formula; case; theory; remark; net spin moment (charge state 0) [μB]
Ga dangling bond (backed by two As and one O) with added SH near the interface of Al2O3 on cation-terminated In0.5Ga0.5As(001); In0.5Ga0.5As side, 0.4 Å from interface 1, i.e. the upper (001) face of In0.5Ga0.5As with cation termination meeting Al2O3; HSE06; one site in one model; 0.00